Computed values

- R-3m NaN3(01-12)/Ibam Ba2ZnSb2(011) heterojunction, lattice match 2: r2SCAN+rVV10 with HSE06 band edges valence-band offset (NaN3 minus Ba2ZnSb2) -2.97 eV, conduction-band offset (NaN3 minus Ba2ZnSb2) 1.65 eV
- F-43m GaP(111)A/F-43m GaAs(111)B heterojunction, lattice match 4: r2SCAN+rVV10 with HSE06 band edges valence-band offset (GaP minus GaAs) -0.513 eV, conduction-band offset (GaP minus GaAs) 0.394 eV
- R-3c PrAlO3(11-20)/Cmc2_1 Rb2S3(100) heterojunction: r2SCAN+rVV10 with HSE06 band edges (remark: 4f levels left out) valence-band offset (PrAlO3 minus Rb2S3) -1.46 eV, conduction-band offset (PrAlO3 minus Rb2S3) 1.59 eV
- Fd-3m Ca2Nb2O7(110)/Pnma GeS(001) heterojunction: r2SCAN+rVV10 with HSE06 band edges valence-band offset (Ca2Nb2O7 minus GeS) -1.76 eV, conduction-band offset (Ca2Nb2O7 minus GeS) -0.522 eV
- Fm-3m SrS(100)/Ibam SiS2(010) heterojunction: r2SCAN+rVV10 with HSE06 band edges valence-band offset (SrS minus SiS2) 1.60 eV, conduction-band offset (SrS minus SiS2) 1.14 eV
- Fm-3m Mg2Sn(110)/Pm-3m BaSnO3(110) heterojunction, lattice match 2: r2SCAN+rVV10 with HSE06 band edges valence-band offset (Mg2Sn minus BaSnO3) 3.64 eV, conduction-band offset (Mg2Sn minus BaSnO3) 1.10 eV
- Pnma MoO3(100)/P-3m1 HfSe2(0001) heterojunction: r2SCAN+rVV10 with HSE06 band edges valence-band offset (MoO3 minus HfSe2) -2.94 eV, conduction-band offset (MoO3 minus HfSe2) -0.734 eV
- P4_2/mnm SnO2(100)/P6_3mc BeO(11-20) heterojunction: r2SCAN+rVV10 with HSE06 band edges valence-band offset (SnO2 minus BeO) -0.214 eV, conduction-band offset (SnO2 minus BeO) -6.96 eV